DFT results

Formula; Symmetry; Functional; Theoretical density [g/cm3]; ΔE vs. competing phases [meV per atom]; Atomisation energy per atom [eV per atom]
CdF6GaLi; P-31c; DFT (r2SCAN); 4.75; -15; 4.05